Computed values

Formula; Case; Functional; Remark; Energy relative to AbbA BaaB stacking [meV per unit cell]; Vertical distance between the nearest atomic planes of adjacent layers [Å]
a bilayer of GaSe-type Ga2SSe (S-Ga-Ga-Se from the bottom) in AbbA AccA stacking; sites lettered from the bottom, anions in capitals; optB86b-vdW; "not checked against measurements; sensitive to the choice of valence shells"; 65.14; 3.789